Computed values

an adlayer of EtCp on Ru(10-11), 0.93 nm² cell by optB88-vdW//rev-vdW-DF2 (remark: not checked against measurements) => mean formation energy per adsorbate (1.1 per nm², against CH4(g) and H2(g)) 4.46 eV, mean formation energy per adsorbate (2.2 per nm², against CH4(g) and H2(g)) 4.72 eV, mean formation energy per adsorbate (3.2 per nm², against CH4(g) and H2(g)) 5.13 eV
an adlayer of CN on Si-terminated NbSi2(10-12), 1.53 nm² cell by r2SCAN+rVV10//rev-vdW-DF2 (remark: not checked against measurements) => mean formation energy per adsorbate (0.7 per nm², against CH4(g), NH3(g) and H2(g)) 2.22 eV, mean formation energy per adsorbate (2.6 per nm², against CH4(g), NH3(g) and H2(g)) 2.21 eV, mean formation energy per adsorbate (3.9 per nm², against CH4(g), NH3(g) and H2(g)) 2.24 eV, mean formation energy per adsorbate (5.2 per nm², against CH4(g), NH3(g) and H2(g)) 2.35 eV, mean formation energy per adsorbate (6.5 per nm², against CH4(g), NH3(g) and H2(g)) 2.48 eV
an adlayer of OH on N/Ti-terminated TiN(100), 1.07 nm² cell by rev-vdW-DF2 (remark: not checked against measurements) => mean formation energy per adsorbate (0.9 per nm², against H2O(g) and H2(g)) -0.93 eV, mean formation energy per adsorbate (3.7 per nm², against H2O(g) and H2(g)) -1.08 eV, mean formation energy per adsorbate (5.6 per nm², against H2O(g) and H2(g)) -1.06 eV, mean formation energy per adsorbate (7.5 per nm², against H2O(g) and H2(g)) -1.04 eV, mean formation energy per adsorbate (9.3 per nm², against H2O(g) and H2(g)) -1.03 eV, mean formation energy per adsorbate (11.2 per nm², against H2O(g) and H2(g)) -1.00 eV
an adlayer of atomic N on Si-terminated CoSi2(111), 1.12 nm² cell by r2SCAN+rVV10//rev-vdW-DF2 (remark: not checked against measurements; may be too high, as it was run without spin) => mean formation energy per adsorbate (0.9 per nm², against N2(g)) 0.27 eV